the reactant complex of the gas-phase abstraction Ir(acac)(cod) + H → Ir(CH3C(O)CHC(CH2)O)(cod) + H2, doublet; acac: acetylacetonate, cod: 1,5-cyclooctadiene; ωB97X-D3(BJ); entropy at 298 K and 1 bar relative to the separated reactants: -99.3 J/(mol K); Ir-H distance (additional bond between the two reactants): 1.64 Å; Ir-H Mayer bond order (additional bond between the two reactants): 0.85; total Hirshfeld charge on the first reactant's atoms: 0.07 e; net spin population on the first reactant's atoms: 0.84
exit-channel complex of the gas-phase WOCl₄ + SiH₃ → WOCl₃ + SiH₃Cl abstraction, doublet spin state; ωB97X-D3(BJ); entropy at 298 K and 1 bar relative to the separated reactants: -132.0 J/(mol K); total Hirshfeld charge on the first reactant's atoms: -0.21 e; net spin population on the first reactant's atoms: 0.99
intermediate on the gas-phase potential energy surface for Ir(CH₂CHCH₂)(CO)₃ + Si₂H₆ → Ir(SiH₃)(CO)₃ + SiH₃CH₂CHCH₂, singlet, with only the breaking Ir–C and forming Ir–Si bonds present among the reacting bonds; ωB97X-D3(BJ); entropy at 298 K and 1 bar relative to the separated reactants: -156.4 J/(mol K); Ir-Si distance (additional bond between the two reactants): 2.41 Å; Ir-Si Mayer bond order (additional bond between the two reactants): 0.70; total Hirshfeld charge on the first reactant's atoms: 0.17 e
reactant complex of the gas-phase oxidative addition Rh(acac) + N2H4 → Rh(acac)(NH2)2, triplet; acac: acetylacetonate; ωB97X-D3(BJ) (remark: a ground state's spin is unsure); entropy at 298 K and 1 bar relative to the separated reactants: -157.6 J/(mol K)
pre-reactive complex for the protonolysis reaction TiCl₄ + CH₃OH → Ti(CH₃O)Cl₃ + HCl in the gas phase, singlet spin state; ωB97X-D3(BJ); entropy at 298 K and 1 bar relative to the separated reactants: -142.0 J/(mol K); total Hirshfeld charge on the first reactant's atoms: -0.21 e
product complex of the gas-phase reaction Si(CH3)3(N(CH3)2) + B(OH)(OSiH3)2 → Si(CH3)3(OB(OSiH3)2) + HN(CH3)2, singlet; second reactant: a molecular model of boron's hydroxyl; surface modeled: silica; ωB97X-D3(BJ); entropy at 298 K and 1 bar relative to the separated reactants: -210.3 J/(mol K); N-B distance (additional bond between the two reactants): 1.68 Å; N-B Mayer bond order (additional bond between the two reactants): 0.73; total Hirshfeld charge on the first reactant's atoms: 0.42 e
reactant complex of the gas-phase ligand exchange Ru(C2H5)Cp(CO)2 + AlCl3 → Ru(C2H5)Cl(CO)2 + AlCpCl2, singlet spin state; ωB97X-D3(BJ); entropy at 298 K and 1 bar relative to the separated reactants: -172.7 J/(mol K); C-Al distance (additional bond between the two reactants): 2.28 Å; C-Al Mayer bond order (additional bond between the two reactants): 0.41; H-Al distance (shorter additional bond between the two reactants): 1.99 Å; H-Al Mayer bond order (shorter additional bond between the two reactants): 0.18; H-Al distance (longer additional bond between the two reactants): 2.09 Å
association complex formed by IrF₆ and AlH(CH₃)₂ in the gas phase before they exchange ligands to yield IrHF₅ and Al(CH₃)₂F, total spin 3/2; ωB97X-D3(BJ); entropy at 298 K and 1 bar relative to the separated reactants: -133.3 J/(mol K); F-Al distance (additional bond between the two reactants): 1.92 Å; F-Al Mayer bond order (additional bond between the two reactants): 0.48; total Hirshfeld charge on the first reactant's atoms: -0.21 e; net spin population on the first reactant's atoms: 2.01
reactant complex of the gas-phase ligand exchange Ir(EtCp)(chd) + AlCl3 → Ir(chd)Cl + Al(EtCp)Cl2, singlet; chd: 1,3-cyclohexadiene; ωB97X-D3(BJ); entropy at 298 K and 1 bar relative to the separated reactants: -175.5 J/(mol K); total Hirshfeld charge on the first reactant's atoms: 0.32 e
product complex of the gas-phase reaction MoOF4 + Si(OH)3(Si(OH)3) → MoO(Si(OH)3)F3 + SiF(OH)3, singlet; second reactant: a molecular model of an oxygen vacancy, which is an Si-Si bond; surface modeled: silica; ωB97X-D3(BJ); entropy at 298 K and 1 bar relative to the separated reactants: -178.7 J/(mol K); Mo-O distance (additional bond between the two reactants): 2.43 Å; Mo-O Mayer bond order (additional bond between the two reactants): 0.24; total Hirshfeld charge on the first reactant's atoms: -0.28 e
intermediate in the gas-phase ligand metathesis Ga(CH₃)₃ + BH₃ → GaH(CH₃)₂ + BH₂CH₃, singlet, both breaking and forming bonds present; ωB97X-D3(BJ); entropy at 298 K and 1 bar relative to the separated reactants: -152.9 J/(mol K); Ga-B distance (additional bond between the two reactants): 2.24 Å; Ga-B Mayer bond order (additional bond between the two reactants): 0.29; total Hirshfeld charge on the first reactant's atoms: 0.26 e
intermediate of the gas-phase reaction Hf(N(CH3)2)4 + cyclo[NHSiH2NHSiH2] → Hf(NHSiH2NHSiH2N(CH3)2)(N(CH3)2)3, singlet, with both the old and the new bonds; second reactant: a molecular model of a silazane ring of two Si; surface modeled: silicon nitride; ωB97X-D3(BJ) (remark: a structure keeps a stray imaginary mode); entropy at 298 K and 1 bar relative to the separated reactants: -222.0 J/(mol K)